| Compound | Symmetry | System | Theory | Bader charge of the I atom in charge state +2 [e] | Bader charge of the I atom in charge state 0 [e] |
|---|---|---|---|---|---|
| ordered Ga0.25Al0.75P | P-43m | I_{P}, ordered phase of the alloy | r2SCAN | -0.75 | -0.83 |